We ran r2SCAN+rVV10 on Cs2LiTlBi2 (Ibam, no. 72) and found that its states at the Fermi level per eV per atom of its element (Tl 6s) is 0.039, its states at the Fermi level per eV per atom of its element (Tl 6p) is 0.004, its states at the Fermi level per eV per atom of its element (Bi 6s) is 0.00 and its states at the Fermi level per eV per atom of its element (Bi 6p) is 0.13.
We ran r2SCAN on Nb2Pd2Pt (Immm, no. 71) and found that its states at the Fermi level per eV per atom of its element (Nb 4d) is 1.00, its states at the Fermi level per eV per atom of its element (Pd 4d) is 0.27 and its states at the Fermi level per eV per atom of its element (Pt 5d) is 0.30.
When Zr3Ru3Ge2Si (P-62m, no. 189) is calculated with r2SCAN, the states at the Fermi level per eV per atom of its element (Zr 4d) is 0.49, the states at the Fermi level per eV per atom of its element (Ru 4d) is 0.52, the states at the Fermi level per eV per atom of its element (Ge 4s) is 0.009, the states at the Fermi level per eV per atom of its element (Ge 4p) is 0.17 and the states at the Fermi level per eV per atom of its element (Si 3p) is 0.21.
When FeCo5 (C2/m, no. 12) is calculated with r2SCAN, the states at the Fermi level per eV per atom of its element (Fe 3d) is 0.31 and the states at the Fermi level per eV per atom of its element (Co 3d) is 0.72.
We ran r2SCAN on U3Al2Si3 (I4cm, no. 108) and found that its states at the Fermi level per eV per atom of its element (U 6d) is 0.33, its states at the Fermi level per eV per atom of its element (U 5f) is 1.07, its states at the Fermi level per eV per atom of its element (Al 3p) is 0.13 and its states at the Fermi level per eV per atom of its element (Si 3p) is 0.12.
We ran r2SCAN on NiAu2Te2 (Ibam, no. 72) and found that its states at the Fermi level per eV per atom of its element (Ni 3d) is 0.86, its states at the Fermi level per eV per atom of its element (Au 5d) is 0.20, its states at the Fermi level per eV per atom of its element (Te 5s) is 0.030 and its states at the Fermi level per eV per atom of its element (Te 5p) is 0.70.
We ran r2SCAN on GdFeC2 (Amm2, no. 38) and found that its states at the Fermi level per eV per atom of its element (Gd 5d) is 0.075, its states at the Fermi level per eV per atom of its element (Gd 4f) is 0.006, its states at the Fermi level per eV per atom of its element (Fe 3d) is 0.21 and its states at the Fermi level per eV per atom of its element (C 2p) is 0.027.
When Y5Mg8Cu5 (Pmma, no. 51) is calculated with r2SCAN, the states at the Fermi level per eV per atom of its element (Y 4d) is 1.45 and the states at the Fermi level per eV per atom of its element (Cu 3d) is 0.084.
When SrAgAlSn2 (I-4m2, no. 119) is calculated with r2SCAN, the states at the Fermi level per eV per atom of its element (Sr 4d) is 0.22, the states at the Fermi level per eV per atom of its element (Ag 4d) is 0.055, the states at the Fermi level per eV per atom of its element (Al 3p) is 0.17, the states at the Fermi level per eV per atom of its element (Sn 5s) is 0.082 and the states at the Fermi level per eV per atom of its element (Sn 5p) is 0.25.
When La2AgAuZn4 (Amm2, no. 38) is calculated with r2SCAN, the states at the Fermi level per eV per atom of its element (La 5d) is 1.18, the states at the Fermi level per eV per atom of its element (La 4f) is 0.13, the states at the Fermi level per eV per atom of its element (Ag 4d) is 0.044, the states at the Fermi level per eV per atom of its element (Au 5d) is 0.068 and the states at the Fermi level per eV per atom of its element (Zn 3d) is 0.010.
When Ti5VIr2 (P-4m2, no. 115) is calculated with r2SCAN, the states at the Fermi level per eV per atom of its element (Ti 3d) is 0.82, the states at the Fermi level per eV per atom of its element (V 3d) is 0.92 and the states at the Fermi level per eV per atom of its element (Ir 5d) is 0.26.
We ran r2SCAN on Ca3Cu2Ga3 (Cmcm, no. 63) and found that its states at the Fermi level per eV per atom of its element (Ca 3d) is 0.48, its states at the Fermi level per eV per atom of its element (Cu 3d) is 0.12, its states at the Fermi level per eV per atom of its element (Ga 4s) is 0.034 and its states at the Fermi level per eV per atom of its element (Ga 4p) is 0.78.
When NiPdCuSn (F-43m, no. 216) is calculated with r2SCAN, the states at the Fermi level per eV per atom of its element (Ni 3d) is 0.67, the states at the Fermi level per eV per atom of its element (Pd 4d) is 0.24, the states at the Fermi level per eV per atom of its element (Cu 3d) is 0.12, the states at the Fermi level per eV per atom of its element (Sn 5s) is 0.061 and the states at the Fermi level per eV per atom of its element (Sn 5p) is 0.43.
We ran r2SCAN+rVV10 on Sr2MgIr (R3m) and found that its states at the Fermi level per eV per atom of its element (Sr 4d) is 0.59 and its states at the Fermi level per eV per atom of its element (Ir 5d) is 0.38.
When PtAu2In2Bi2 (C2/m, no. 12) is calculated with r2SCAN+rVV10, the states at the Fermi level per eV per atom of its element (Pt 5d) is 0.18, the states at the Fermi level per eV per atom of its element (Au 5d) is 0.079, the states at the Fermi level per eV per atom of its element (In 5s) is 0.11, the states at the Fermi level per eV per atom of its element (In 5p) is 0.29, the states at the Fermi level per eV per atom of its element (Bi 6s) is 0.036 and the states at the Fermi level per eV per atom of its element (Bi 6p) is 0.39.
We ran r2SCAN on VWMo (Amm2, no. 38) and found that its states at the Fermi level per eV per atom of its element (V 3d) is 0.47, its states at the Fermi level per eV per atom of its element (W 5d) is 0.23 and its states at the Fermi level per eV per atom of its element (Mo 4d) is 0.27.
When Hf4ZrCu (P4/mmm, no. 123) is calculated with r2SCAN, the states at the Fermi level per eV per atom of its element (Hf 5d) is 0.75, the states at the Fermi level per eV per atom of its element (Zr 4d) is 1.39 and the states at the Fermi level per eV per atom of its element (Cu 3d) is 0.088.
We ran r2SCAN on CeMgTl (P-62m) and found that its states at the Fermi level per eV per atom of its element (Ce 5d) is 0.081, its states at the Fermi level per eV per atom of its element (Ce 4f) is 0.045, its states at the Fermi level per eV per atom of its element (Tl 6s) is 0.00 and its states at the Fermi level per eV per atom of its element (Tl 6p) is 0.053.
We ran r2SCAN on TiMnGa4 (P4/mmm, no. 123) and found that its states at the Fermi level per eV per atom of its element (Ti 3d) is 0.31, its states at the Fermi level per eV per atom of its element (Mn 3d) is 0.19, its states at the Fermi level per eV per atom of its element (Ga 4s) is 0.005 and its states at the Fermi level per eV per atom of its element (Ga 4p) is 0.059.
We ran r2SCAN on V3B3C (Cmcm, no. 63) and found that its states at the Fermi level per eV per atom of its element (V 3d) is 0.77, its states at the Fermi level per eV per atom of its element (B 2p) is 0.041 and its states at the Fermi level per eV per atom of its element (C 2p) is 0.086.
When Ba3Hg10In (Immm) is calculated with r2SCAN, the states at the Fermi level per eV per atom of its element (Ba 5d) is 0.82, the states at the Fermi level per eV per atom of its element (Hg 5d) is 0.010, the states at the Fermi level per eV per atom of its element (In 5s) is 0.078 and the states at the Fermi level per eV per atom of its element (In 5p) is 0.58.
When La4CoInBi (Cmcm, no. 63) is calculated with r2SCAN, the states at the Fermi level per eV per atom of its element (La 5d) is 0.58, the states at the Fermi level per eV per atom of its element (La 4f) is 0.086, the states at the Fermi level per eV per atom of its element (Co 3d) is 0.30, the states at the Fermi level per eV per atom of its element (In 5s) is 0.030, the states at the Fermi level per eV per atom of its element (In 5p) is 1.09 and the states at the Fermi level per eV per atom of its element (Bi 6s) is 0.006.
We ran r2SCAN on Nb7Ru (I4/mmm, no. 139) and found that its states at the Fermi level per eV per atom of its element (Nb 4d) is 0.69 and its states at the Fermi level per eV per atom of its element (Ru 4d) is 0.31.
When Sr2Rh7P6 (P-421m, no. 113) is calculated with r2SCAN, the states at the Fermi level per eV per atom of its element (Sr 4d) is 0.29, the states at the Fermi level per eV per atom of its element (Rh 4d) is 0.58 and the states at the Fermi level per eV per atom of its element (P 3p) is 0.28.